DFT results

[r2SCAN] tetragonal CaZr₄Ir₅ [P4/mmm]: reflectance (450 nm) = 39 %, reflectance (550 nm) = 40 %, reflectance (633 nm) = 51 %, reflectance (650 nm) = 54 %
[r2SCAN] cubic erbium monosulfide [Fm3̄m]: reflectance (450 nm) = 52 %, reflectance (550 nm) = 82 %, reflectance (633 nm) = 89 %, reflectance (650 nm) = 89 %
[r2SCAN] Hg2ZnO3 [Cmc21]: reflectance (450 nm) = 18 %, reflectance (550 nm) = 18 %, reflectance (633 nm) = 19 %, reflectance (650 nm) = 19 %
[r2SCAN] hexagonal Sc₆Sn₂Ge [P6̄2m]: reflectance (450 nm) = 47 %, reflectance (550 nm) = 47 %, reflectance (633 nm) = 48 %, reflectance (650 nm) = 49 %
[r2SCAN] tetragonal Sc₅NiAl₄ [P4/mmm]: reflectance (450 nm) = 50 %, reflectance (550 nm) = 55 %, reflectance (633 nm) = 58 %, reflectance (650 nm) = 58 %
[r2SCAN] hexagonal Nb₇Ru₆B₈ [P6/m]: reflectance (450 nm) = 59 %, reflectance (550 nm) = 61 %, reflectance (633 nm) = 59 %, reflectance (650 nm) = 59 %
[r2SCAN] tetragonal SrIr₂Sn₂ [I4/mmm]: reflectance (450 nm) = 51 %, reflectance (550 nm) = 54 %, reflectance (633 nm) = 53 %, reflectance (650 nm) = 52 %
[r2SCAN] cubic V₆InSb [Pm3̄]: reflectance (450 nm) = 54 %, reflectance (550 nm) = 57 %, reflectance (633 nm) = 54 %, reflectance (650 nm) = 54 %
[r2SCAN] monoclinic TaNb₅C₆ [C2/m]: reflectance (450 nm) = 32 %, reflectance (550 nm) = 44 %, reflectance (633 nm) = 50 %, reflectance (650 nm) = 52 %
[r2SCAN] PdAu3Bi4 [Pmm2]: reflectance (450 nm) = 62 %, reflectance (550 nm) = 68 %, reflectance (633 nm) = 71 %, reflectance (650 nm) = 71 %
[r2SCAN] tetragonal BaIr₂GaP [I4mm]: reflectance (450 nm) = 40 %, reflectance (550 nm) = 41 %, reflectance (633 nm) = 49 %, reflectance (650 nm) = 50 %
[r2SCAN] NbAu8Al2 [C2/m]: reflectance (450 nm) = 59 %, reflectance (550 nm) = 63 %, reflectance (633 nm) = 64 %, reflectance (650 nm) = 64 %